First-principles data

dimerized Si(100)-(2×1) with one NH2 at the same end of every dimer in the row and one H at the opposite end, etch step (*Si)2(*SiH)Si(NH2) + HF(g) + HF(g) → (*Si)2SiF(NH2) + *SiH2 + HF(g) (HF breaking the Si-Si dimer bond, with a second HF as the proton's relay), simulation cell of 1.18 nm² by RPBE//r2SCAN+rVV10 (remark: r2SCAN+rVV10 missed its lab check on barriers; a higher saddle may lie on the way; the relay never takes the proton) => barrier height ΔE‡ above the adsorbed pre-reaction complex 1.79 eV, transition-state energy relative to the separated reactants 0.85 eV, reverse activation barrier measured from an intermediate state 1.81 eV
indium gallium zinc oxide (No. 160), magnesium-on-indium substitution, ordered model, q = -1, n_def = 1×10²⁰ cm⁻³, T = 300 K, BTE-RTA without phonon-carrier scattering by PBEsol (partly with r2SCAN force constants) + T-matrix and Boltzmann transport (remark: the same calculation in r2SCAN missed its lab check on dopants that give free carriers; the defect's scattering is probably a little low; the real, disordered material conducts heat much less well) => phonon mean free path at 50% cumulative thermal conductivity 180 nm
silicon carbide (No. 186), substitutional S on the C site at a pure-edge threading dislocation (b = a), 4H, Burgers vector b = 1/3⟨11-20⟩, dislocation line ∥ [0001], (1-100) glide plane, most stable core found, one defect every 10.1 Å along the dislocation by DFT-r2SCAN (remark: this method missed its lab check in Si; may not be converged with the cell's size; a better reconstructed core would probably bind less) => binding energy to the dislocation (positive = attractive) for a mid-gap Fermi level, charge state 0 at the core and +2 in the bulk 4.49 eV, segregation energy to the dislocation for charge state +2, sign chosen so that positive means attraction 3.27 eV, segregation energy to the dislocation for charge state +1, sign chosen so that positive means attraction 4.97 eV, segregation energy to the dislocation for charge state 0, sign chosen so that positive means attraction 6.37 eV
aqueous conversion of [NiI2(H2O)4] (octahedral, triplet) to [NiI2(H2O)3] (square pyramidal, triplet), reaction balanced with liquid water by ωB97M-V/SMD//B3LYP-D4 with no outer waters (remark: not checked against measurements) => change in standard Gibbs free energy at 25 °C 21.6 kJ mol⁻¹
OH-terminated m-HfO2(-111) (terminal OH: 2.3 nm⁻², bridging OH: 2.3 nm⁻²), Zn atom (in HOZn; bonded to O, and to 2 O of the surface) of the adsorbed product of the step O-ZnEt* + H2O → O-Zn(OH)* + C2H6 (earlier: ZnEt2 binds at O-H and loses Et as C2H6), coverage = 0.76/nm2 by r2SCAN ΔSCF on r2SCAN+rVV10 geometries (remark: its lab check passed, but had no case like this; its calibration, in a metal, may not carry over; the product may have lower forms) => Zn 2p3/2 BE (vs. E_vac of the adsorbate-free surface, one-point calibration to experiment) 1027.51 eV
wurtzite GaN (P63mc), In on Ga's site next to interstitial F, charge 0, spin 1/2, about C1 symmetry, nucleus: Ga with 4 N at 1.93 to 1.95 Å, 4.54 Å from the atom with the most spin by DD-PBE0 on HSE06 geometries (remark: this charge is never the stable one; the isotropic part lacks core polarization) => isotropic hf interaction constant a of ⁶⁹Ga 17.2 MHz, anisotropic part (A∥ − a_iso)/2 of the ⁶⁹Ga hyperfine interaction 3.33 MHz
2H-MoS2 (P63/mmc), N on S's site next to Se on S's site, 2H polytype, at the measured lattice, charge 0, C1 symmetry, local vibrational mode: the 3rd highest of 4 by DFT-PBEsol => wave number within the harmonic approximation 554 cm^-1
hydroxylated α-Al2O3(0001) slab carrying 15.3 bridging OH groups per square nanometer of surface, O atom (in C4H10AlO4; bonded to C and O; accepting an H bond from O) of the adsorbed product of the step O-AlMe(OiPr)* + O3 → O-Al(OiPr)(OOOMe)* (earlier: AlMe2(OiPr) monomer binds at O-H and loses Me as CH4), coverage = 0.73/nm2 by r2SCAN ΔSCF on r2SCAN+rVV10 geometries (remark: not checked against measurements; the product may have lower forms; less sure, as electrons probably drifted into a level that the hole pulls down) => chemical shift ΔEb of the oxygen 1s binding energy relative to oxygen bonded to oxygen in O3 vapour -4.12 eV, final-state part of ΔBE(O 1s) vs. O bonded to O in O3(g) -2.00 eV
amorphous-phase Ti36Si54O10, melt-quenched, static structure by PBEsol + Kubo-Greenwood (remark: the same calculation in r2SCAN missed its lab check on glasses; glasses richer in Si come out far too low; not fully relaxed; a learned potential made the glass) => residual dc resistivity 188 μΩ-cm
In-Zn-O in the amorphous phase (In:Zn at. ratio 1:5), Zn atom (bonded to 4 O; 3.83 Å from the defect) at interstitial H (charge -1; as H on metal; nearest metals Zn at 1.6 Å, Zn at 1.7 Å, Zn at 2.9 Å, Zn at 3.2 Å and Zn at 3.2 Å) by LAK on r2SCAN geometries (remark: such values missed their lab check; a learned potential made the glass; usually not the lowest form at this charge; includes a lasting rearrangement of the glass) => ⁶⁷Zn NMR quadrupolar coupling parameter C_Q 20.2 MHz
a-InGaZnO (In:Ga:Zn = 10:1:1), O atom (neighbours In at 2.04 Å (which has 6 O), In at 2.12 Å (6 O), In at 2.13 Å (6 O); 3.47 Å from the defect) at an O vacancy holding one H (charge +1; as H on metal; the missing O was bonded to 4 In; nearest metals In at 2.0 Å, In at 2.5 Å, In at 2.6 Å, In at 3.4 Å and In at 4.2 Å) by HSE06 ΔSCF on r2SCAN geometries (remark: not checked against measurements; a learned potential made the glass; without the cell's charged background, about 0.2 eV higher per unit of positive charge) => O 1s XPS binding energy shift vs. the mean over O atoms in the defect-free film -0.49 eV
Hf-doped GaN (P63mc, 6.25% of Ga sites substituted, 2.7×10²¹ cm⁻³), periodic neutral impurities, r2SCAN lattice of the undoped host, spin-orbit coupling neglected by DFT-r2SCAN (remark: the same calculation in HSE06 missed its lab check) => computed doping-induced band gap change between the host-like band edges 0.054 eV
amorphous Ga2O3, 14 O atoms (those within 4 Å of the defect) at an O vacancy (charge +2; the missing O was bonded to 3 Ga; nearest metals Ga at 1.9 Å, Ga at 1.9 Å, Ga at 2.0 Å, Ga at 3.1 Å and Ga at 3.2 Å) by DFT-r2SCAN (remark: not checked against measurements; a learned potential made the glass; without the cell's charged background, about 0.2 eV higher per unit of positive charge) => mean initial-state O 1s core-level shift (CLS) in binding energy vs. the same atoms without the defect 0.21 eV
an O vacancy near the interface of amorphous SiO2 on β-Ga2O3(-201), 1.7 Å into the β-Ga2O3 from interface 1, at a site bonded to 3 Ga by DFT-r2SCAN (remark: one site in one model; a nearby site is lower; a lower state of another sort isn't counted; not converged with the cell's size; the same calculation in HSE06 missed its lab check) => effective correlation energy U for defect charge q = +1 -0.23 eV
In-Zn-O in the amorphous phase (In:Zn at. ratio 5:1), O atom (bonded to 2 In and 2 Zn; 2.60 Å from the defect) at an O vacancy holding one H (charge +1; as H on metal; the missing O was bonded to 3 In and 1 Zn; nearest metals In at 1.8 Å, In at 2.0 Å, Zn at 2.2 Å, In at 2.4 Å and In at 3.4 Å) by LAK on r2SCAN geometries (remark: such values missed their lab check; a learned potential made the glass; includes a lasting rearrangement of the glass) => ¹⁷O C_Q -2.20 MHz
ligand exchange Rh(acac)(COD) + SiH2I2 → Rh(COD)I + SiH2IOC(CH3)(CHC(CH3)(O)) in the gas phase, acac: acetylacetonate, cod: 1,5-cyclooctadiene by r2SCAN-D4//ωB97X-D3(BJ) (remark: not checked against measurements) => enthalpy barrier at 298 K with respect to the free reactants on the singlet potential energy surface 50.9 kJ mol⁻¹
splitting of SiF3-OSi(OH)3 (SiO2 model cluster) at the Si–O bond by H2O2 (its O–O bond remaining unbroken) under aqueous conditions, 3 extra explicit H2O, [etchant] = 1 M, associative pathway by PBE0-D3(BJ)/SMD//B3LYP-D4 (remark: this method missed its lab check) => G_rel of the reactant complex (RC) at 25 °C, with the infinitely separated reactants set to zero 14.9 kJ mol⁻¹, activation free energy ΔG‡ from the isolated reactants to TS1 at 25 °C (H transfer with formation of the Si-O bond) 25.9 kJ mol⁻¹, G(first intermediate, adduct) − G(separated reactants) at 25 °C 20.8 kJ mol⁻¹, Gibbs energy of the Si–O bond-forming transition state (TS2) at 25 °C measured from the reactants at infinite separation 58.3 kJ mol⁻¹, G(INT2, adduct) − G(separated reactants) at 25 °C 45.6 kJ mol⁻¹, TS3 free energy referenced to the free reactants (H transfer, 25 °C) 53.2 kJ mol⁻¹
bilayer of a-Al2O3 on top of a-InGa3Zn2O8, O vacancy (charge 0; 1.2 Å into the amorphous Al2O3 from the interface; nearest its centre are Al at 1.4 Å, Al at 1.5 Å and O at 2.2 Å) in a stack by PBEsol on HSE06 geometries (remark: atoms' shifts narrowly missed their lab check; one small model of the interface; includes a wider rearrangement of the stack; atoms move off their sites) => defect-induced initial-state Al 2p core-level shift for one atom 1.4 Å from the defect center 0.05 eV, defect-induced initial-state Al 2p core-level shift for one atom 1.5 Å from the defect center -0.10 eV, defect-induced initial-state O 1s core-level shift for one atom 2.2 Å from the defect center 0.94 eV, defect-induced O 1s BE shift without final-state effects (one atom 2.6 Å from the defect center, lower signed value of the 2 site types there) 0.08 eV, defect-induced O 1s XPS binding energy shift in the initial-state approximation for the one atom of the higher-valued of 2 types located 2.6 Å from the center of the defect 0.19 eV, defect-induced initial-state O 1s binding-energy shift averaged over 2 atoms 2.8 Å from the defect center -0.19 eV
hydroxylated anatase TiO2(001), with 4.7 terminal OH per nm², C atom (bonded to 3 H and C) of intact adsorbed BuNH2, coverage 0.78 per nm² by r2SCAN on r2SCAN+rVV10 geometries (remark: the real surface's full reconstruction is left out; at best metastable, as a reacted form is lower) => Bader charge on C in the ground state 0.04 e, C Bader charge (core-hole state, incl. hole charge) -1.09 e, increase in the adsorbate's Bader electron population with the core hole (an overestimate of the charge transfer) 0.06
gas-phase ligand-exchange reaction Ni(CH2CHCH2)2 + GeH4 → NiH(CH2CHCH2) + GeH3CH2CHCH2 by PW6B95-D3(BJ)//ωB97X-D3(BJ) (remark: not checked against measurements; the saddle lies below the separated products) => enthalpy barrier at 298 K with respect to the free reactants on the singlet potential energy surface 82.9 kJ mol⁻¹
NH4⁺-assisted Si–Ge cleavage by aqueous HF2⁻ in the SiH(GeH3)2-GeH3 model of SiGe, 3 extra explicit H2O, [preassociated etchant] = 1 M, associative mechanism by ωB97M-V/SMD//B3LYP-D4 (remark: this method missed its lab check; ωB97M-V's barriers for Ge and SiGe are far above those from measured etch rates) => electronic part (gas phase) of the Gibbs activation barrier at 25 °C 72.2 kJ mol⁻¹, solvation part of ΔG_act (continuum model, T = 25 °C) -25.6 kJ mol⁻¹, zero-point correction to the Gibbs free energy barrier at 25 °C -4.2 kJ mol⁻¹, thermal enthalpy correction to ΔG‡ (excluding ZPE) at 25 °C 0.6 kJ mol⁻¹, −TΔS‡ at 25 °C 52.9 kJ mol⁻¹
quartz (silica) (No. 154), complex formed by a tin-on-silicon substitution and potassium at an interstitial site, charge +1, atom: K with 8 O at 2.43 to 2.97 Å and 4 Si at 2.96 to 3.10 Å, part of the defect by HSE06 ΔSCF on r2SCAN geometries (remark: such values missed their lab check, which had only other elements) => K 2p BE shift referenced to the K_i defect with charge +1 -0.14 eV
cubic calcium fluoride, niobium-on-calcium substitution by DFT-HSE06 (remark: less sure for a partly filled d or f shell; the host's gap may be too narrow) => (−1/0) defect level above the top of the valence band 9.16 eV, (−1/0) defect level below the bottom of the conduction band 0.28 eV
Sn diffusion along the Σ5 (210)[001] symmetric tilt grain boundary in fcc Ir by DFT-r2SCAN (remark: this method missed its lab check) => activation enthalpy of diffusion in the [001] direction, including any defect formation enthalpy 2.78 eV, activation enthalpy of diffusion in the [1-20] direction, including any defect formation enthalpy 3.06 eV, minimum activation energy over directions, referenced to bulk diffusion -1.10 eV, lowest grain-boundary diffusion activation energy relative to bulk, including the segregation energy -2.10 eV